DFT results

Ge(110), with one H on each top Ge atom, etch step (*Ge)(*GeH)2Ge• + Cl2(g) → (*Ge)(*GeH)2GeCl + Cl(g) (the dangling bond taking Cl from Cl2), 1.36 nm² cell
functional: r²SCAN+rVV10
remark: other bonds change too; without the halogen atom's spin-orbit coupling
ZPVE term in ΔE_r (sep. reactants → sep. products): 0.00 eV